[DD-PBE0 on HSE06 geometries] GaN, Co substituting for Ga (CoGa), charge 0, spin 2, about Cs symmetry, nucleus: Co with 4 N at 1.94 to 1.96 Å, part of the defect and with the most spin (remark: not checked against measurements): CQ(⁵⁹Co) = 203 MHz
[PBEsol on HSE06 geometries] Si, Co–Ge complex (Coᵢ–Ge_Si), charge +1, spin 1, about C2v symmetry, nucleus: Co with 9 Si at 2.42 to 2.75 Å and 1 Ge at 2.77 Å, part of the defect and with the most spin (remark: not checked against measurements): CQ(⁵⁹Co) = 3.68 MHz
[DD-PBE0 on HSE06 geometries] monoclinic HfO₂ [P2₁/c], Co substituting for Hf (CoHf), charge -2, spin 3/2, about C1 symmetry, nucleus: Co with 6 O at 2.06 to 2.29 Å, part of the defect and with the most spin (remark: not checked against measurements): CQ(⁵⁹Co) = 65.0 MHz
[DD-PBE0 on HSE06 geometries] 4H-SiC, Co substituting for Si (CoSi), 4H polytype, charge -2, spin 3/2, on the hexagonal site of Si, about C3v symmetry, nucleus: Co with 4 C at 2.02 to 2.03 Å, part of the defect and with the most spin (remark: not checked against measurements): CQ(⁵⁹Co) = 0.17 MHz